Calculated properties

[DFT (LDA)] O-deficient, Mg-doped monoclinic Hf0.75Zr0.25O2 (P21/c), 3.12% of cation sites holding Mg and 1.56% of O sites empty for charge neutrality, σ = 0, single SQS configuration, Hf23Zr8MgO63 (remark: not checked against measurements): theoretical band gap (counting any defect levels) = 3.58 eV
[r2SCAN ΔSCF on r2SCAN+rVV10 geometries] bare, unpassivated (110) InP, C atom (in C2H6In; bonded to 3 H and In; C-In 2.23 Å) of reacted InMe3 (split into C2H6In (on In and P) and CH3 (on P)), 0.68 nm⁻² coverage (remark: not checked against measurements; other products may be lower): core-level C 1s binding-energy shift (relative to C bonded to 3 H and In in gaseous InMe3) = -1.16 eV, initial-state part of the C 1s shift (relative to C bonded to 3 H and In in gaseous InMe3) = 0.85 eV, final-state (screening) part of the C 1s shift (relative to C bonded to 3 H and In in gaseous InMe3) = -2.01 eV
[DFT (r2SCAN)] TaN [Fm-3m] (remark: not checked against measurements): bulk ballistic conductance per area at 300 K (along [011]) = 1.65 ×10¹⁵ S/m²
[DFT (r2SCAN)] •N≡Ga3 dangling bond with an added F, near the interface of SiO2 on polar-face Al0.25Ga0.75N, N-face Al0.25Ga0.75N(000-1)/SiO2, interface no. 2, 1.1 Å on the Al0.25Ga0.75N side (remark: one site in one model; the site was built around H, so may be tight; a lower structure may be missing; the passivant doesn't stay bonded at the defect; the defect moves or rebonds away from this site; not checked against measurements): passivation reaction energy (negative if exothermic) exchanging atoms with F2 molecules (Fermi level at mid-gap of Al0.25Ga0.75N) = -1.54 eV, passivation reaction energy (negative if exothermic) from HF, releasing 1/2 H2 (Fermi level at mid-gap of Al0.25Ga0.75N) = 1.28 eV
[RPBE ΔSCF on r2SCAN+rVV10 geometries] bare TiN(100), N atom (in C4H12NSi; bonded to 2 C and Si, and to Ti of the surface) of the adsorbed product of the step SiH2(NEt2)2 → SiH2(NEt2)* + NEt2*, coverage 0.86 per nm² (remark: not checked against measurements; the program warned about the relaxation's electronic state; the product may have lower forms; the hole is probably overscreened in this small cell): core-level N 1s binding-energy shift (relative to N bonded to 2 C and Si in gaseous SiH2(NEt2)2, after adding the adsorbate-free surface's work function) = -0.91 eV
[r2SCAN+rVV10] GaMe3 adsorbed on hydroxylated monoclinic ZrO2(001), with 7.5 bridging OH per nm², molecularly adsorbed at 0.93 per nm²: net Bader charge on the adsorbate = -0.04 e, vacuum level shift on adsorption = 0.25 eV
[DFT (r2SCAN)] ZnO (P63mc) with Tl on 6.25% of the Zn sites (2.6×10²¹ cm⁻³), periodic array of neutral dopants, at the undoped r2SCAN lattice, no spin-orbit coupling (remark: not checked against measurements): Fermi level above the conduction band edge (undoped host with as many electrons in jellium) = 1.785 eV
[PBEsol on r2SCAN+rVV10 geometries] silicon substituted on the hafnium site at the 180° domain wall on (010) in ferroelectric Pca2_1 HfO2, with the tetragonal pattern reversed and the polar layers in register, which is locally Pbca, at -2% biaxial strain across the polar axis, charge 0, defect at (0, 0, 0) of the non-polar parent's cell, one defect per 52 Å² of wall, wall moving with oxygen crossing the cation plane (remark: not checked against measurements): barrier for the same area of wall without the defect = 0.724 eV
[HSE06-D3(BJ)//r2SCAN+rVV10] clean (11-20) AlN, reaction Ga(C2H5)3(g) → Ga(C2H5)2* + C2H5* (dissociative adsorption; Ga(C2H5)2 goes to the N atom and C2H5 to the Al atom) at two bonded surface atoms (bare Al and bare N), lateral cell size 1.07 nm² (remark: not checked against measurements): adsorption energy before reaction (negative if bound) = -3.01 eV, reaction energy (from the separated reactants to the product) = -2.58 eV
[PBEsol (partly with r2SCAN force constants) + T-matrix and Boltzmann transport] m-hafnium dioxide, Er dopant on a Hf site, q = -1, defect density 1×10²⁰ cm⁻³, RTA at 300 K, without phonon-carrier scattering (remark: the same calculation in r2SCAN missed its lab check on dopants that give free carriers; the defect's scattering is probably a little low; the host's anharmonic force constants fit less well than usual): phonon frequency (below which 50% of the heat is carried) = 2.3 THz, phonon mean free path (below which 50% of the heat is carried) = 42 nm
[r2SCAN+rVV10] α-cristobalite SiO2(101) with 4.9 single silanols per nm², reaction O-Co(iPr-amd)* + N2H4 → O-Co(NHNH2)* + HiPr-amd (co-reactant's ligand exchange; following O-H* + Co(iPr-amd)2 → O-Co(iPr-amd)* + HiPr-amd; the grafted Co is bonded to one O and one OH of the surface; iPr-amd = N,N'-diisopropylacetamidinato), 1.63 nm² cell (remark: the reference surface isn't in its lowest form; the reference surface relaxed to a lower form): Bader charge of the reacting Co atom at the transition state = 1.28 e, Bader charge of the reacting H atom at the transition state = 0.51 e
[RPBE//rev-vdW-DF2] the reaction Mo(N(CH3)2)4* → Mo(N(CH3)2)3* + N(CH3)2* on Mo(321) precovered with 5.4 Si per nm², 1.67 nm² cell (remark: the barrier may be too high, as the path starts above the reactants' lowest state; only an estimate, as no saddle converged): energy of the transition state relative to the gas-phase reactant = 1.21 eV
[PW6B95-D3(BJ)//ωB97X-D3(BJ)] gas-phase ligand-exchange reaction MoO2I2 + BCl3 → MoO2ClI + BCl2I (remark: not checked against measurements; a lower saddle may exist): transition-state enthalpy at 298 K (relative to the separated reactants, singlet path, step 2 of 2) = 60.5 kJ/mol
[transition-state theory on RPBE//r2SCAN+rVV10] pristine monoclinic WO3(001), etch step SF6(g) → F (on 1 W) + SF5 (on 1 O) (SF6 breaking its S-F bond), A = 1.08 nm² per surface cell (remark: not checked against measurements; a lower path may exist): log10 of the rate of crossing the barrier in s⁻¹ (from the gas at 1 Torr, per free site, 25 °C) = -52.5, log10 of the rate of crossing the barrier in s⁻¹ (from the gas at 1 Torr, per free site, 250 °C) = -29.0, log10 of the rate of crossing the barrier in s⁻¹ (from the gas at 1 Torr, per free site, 600 °C) = -16.4
[binary-encounter-Bethe (BEB) theory on G0W0 levels//ωB97X-D3(BJ)] gaseous WO2, name: tungsten dioxide (remark: not checked against measurements; spin-contaminated): electron-impact ionization rate coefficient (Maxwellian electrons, kT = 2 eV) = 3.2e-16 m³/s, electron-impact ionization rate coefficient (Maxwellian electrons, kT = 3 eV) = 2.2e-15 m³/s, electron-impact ionization rate coefficient (Maxwellian electrons, kT = 5 eV) = 1.3e-14 m³/s, electron-impact ionization rate coefficient (Maxwellian electrons, kT = 10 eV) = 6e-14 m³/s
[rev-vdW-DF2//r2SCAN+rVV10] fluorinated monoclinic HfO2(-111) surface at a F coverage of 18.3 nm⁻², reaction Hf(NH2)2* + F* + NH3(g) → Hf(NH2)3* + HF(g) at a top Hf atom (originally bonded to 6 F; already out on the surface, 6.3 Å from its lattice site), after surface restructuring, in a cell of 1.31 nm² (remark: not checked against measurements; the surface has many rebuilt forms, and lower ones may exist; the surface is metastable, as it has a lower form): reaction energy of the ligand's uptake = 0.65 eV
[DFT (r2SCAN)] Nd:HfO2 in the non-polar Pbcn phase, with Nd on 6.25% of cation sites and compensating V_O on 1.56% of O sites, epitaxial constraint: polar phase (001), biaxial strain -2%, orientation of lowest energy for this phase, 1 SQS, Hf30Nd2O63 (remark: not checked against measurements): energy relative to the polar Pca21 film = 9.0 meV per formula unit
[LAK on r2SCAN geometries] In-Zn-O in the amorphous phase (In:Zn at. ratio 5:1), O atom (bonded to 4 In; 3.79 Å from the defect) at an O vacancy (charge 0; the missing O was bonded to 4 In; nearest metals In at 1.9 Å, In at 2.3 Å, In at 2.5 Å, In at 2.7 Å and Zn at 3.1 Å) (remark: such values missed their lab check; a learned potential made the glass; it may ionize in a larger cell): quadrupole coupling C_Q of ¹⁷O = -2.86 MHz
[HSE06//r2SCAN+rVV10] surface of amorphous InGaZnO4, initially clean, with HBr adsorbed at an areal density of 7.7 nm⁻², A = 1.16 nm² per surface cell (remark: a rebuilt layer, which a real surface needn't reach; one patch of a glass that a learned potential made): shift of the vacuum level from the unmodified surface (against the potential deep in the slab) = 0.88 eV
[PBEsol ΔSCF on r2SCAN+rVV10 geometries] clean Ti(0001), C atom (in C6H5CoO; bonded to O and Co, and to 3 Ti of the surface) of the adsorbed product of the step CoCp(CO)2 → Co(C5H5)(CO)* + CO*, 0.84 nm⁻² coverage (remark: its lab check passed, but had no case like this; the product may have lower forms): core-level C 1s binding energy (from the Fermi level, calibrated to one measured line) = 284.28 eV
[DFT (r2SCAN)] In-Ga-O in the amorphous phase (In:Ga at. ratio 3:1), O atom (bonded to 4 In; 3.43 Å from the defect) at two interstitial H from a split H2 (charge 0; as one H on metal and a hydroxyl; the metals nearest to either H are In at 1.9 Å, In at 2.4 Å, Ga at 2.4 Å, In at 2.5 Å and In at 2.9 Å) (remark: such values missed their lab check; a learned potential made the glass): quadrupole coupling C_Q of ¹⁷O = -3.08 MHz, field-gradient asymmetry η = 0.29
[r2SCAN with HSE06 band edges] cubic ordered Mg0.125Zn0.875Se [F-43m], Ir dopant on a Mg site, ordered compound, μi set to the pure elements (remark: not checked against measurements): formation energy with Fermi level in mid gap = 4.68 eV, most stable charge with Fermi level in mid gap = 0.00 e
[r2SCAN+rVV10] Mg and Si co-doped wurtzite GaN (8.33% and 8.33% of cation sites, respectively), (0001) epitaxial film, +2% biaxial strain, alloy modeled by one Ga40Mg4Si4N48 SQS: mean Bader charge of Ga = 1.66 e, mean Bader charge of Mg = 1.70 e, mean Bader charge of Si = 3.12 e, mean Bader charge of N = -1.78 e
[PBEsol (partly with r2SCAN force constants) + T-matrix and Boltzmann transport] cubic carbon (C) [Fd-3m], Li interstitial, electrically neutral, paramagnetic with 1 unpaired e⁻ (remark: the same calculation in r2SCAN missed its lab check; leaves out scattering by the defect's spin or reorientation; from a small supercell, whose images affect the defect strongly): threshold defect concentration (lowering the lattice thermal conductivity at 300 K by 10%) = 3.9e+18 cm⁻³, threshold defect concentration (lowering the lattice thermal conductivity at 300 K by 50%) = 5.8e+19 cm⁻³
[RPBE//rev-vdW-DF2] the reaction AlFI* → AlF* + I* on Al-terminated Ni2Al3(10-11): activation barrier from the adsorbed reactant = 0.51 eV
[r2SCAN-D4//ωB97X-D3(BJ)] intermediate in the gas-phase exchange of ligands between MoH(O)2Cl and BH3 to give MoH2(O)2 and BH2Cl, singlet, whose only reacting bonds are the old Mo-Cl and the new Mo-H, off the path (remark: not checked against measurements): enthalpy at 298 K relative to the separated reactants = -144.6 kJ/mol
[RPBE//rev-vdW-DF2] CoI_ads → Co_ads + I_ads on the (0001) surface of cobalt (remark: this method puts whole depositions too far uphill): reaction energy (each species adsorbed separately) = -0.13 eV
[r2SCAN+rVV10] atomic N adsorbed on fluorinated bixbyite In2O3(111), with 10.1 F per nm², adsorbate density 0.56 nm^-2 (remark: the gap nearly closes, so it's sensitive to the cell and method; one of several forms of this termination; a bond of the surface opens): nonlocal dispersion term of the adsorption energy = -0.12 eV, zero-point energy change on adsorption = 0.11 eV, highest harmonic wavenumber of the adsorbate = 1488 cm-1
[DFT (r2SCAN)] substitutional nitrogen impurity (N_O) in an amorphous oxide of Ga and Zn in the atomic ratio 1:5, avg. over sites (remark: a learned potential made the glass; not checked against measurements, and a related check on crystals missed): reaction energy of filling the O vacancy (negative if favourable) (from ½N2, charge +2 when empty and -1 when filled, Fermi level at the conduction band minimum) = 0.00 eV
[rev-vdW-DF2 with HSE06 band edges] 3R-MoS2 [R3m], Ba on Mo's site, with the pure elements as reservoirs (remark: not checked against measurements): formation energy with Fermi level in mid gap = 5.36 eV, most stable charge with Fermi level in mid gap = -1 e
[ωB97M-V//r2SCAN+rVV10] ZrF4 (amorphous), reaction Zr* + 4 F* + 3 SiI4(g) → Zr vacancy + ZrFI3(g) + 3 SiFI3(g) at a top Zr atom (originally bonded to 6 F), A = 1.39 nm² per surface cell (remark: r2SCAN+rVV10 missed its lab check on which materials etch; one site of one small amorphous model): overall reaction energy per atom removed = 2.31 eV
[r2SCAN+rVV10] H-covered GaN(0001)-2×2 with N adatoms, reaction NH2(g) + H* → NH3(g) (abstraction by a radical) at a surface N adatom, 1.05 nm² cell (remark: the surface has already gained unpaired spins): zero-point correction to the adsorption energy before reaction = 0.13 eV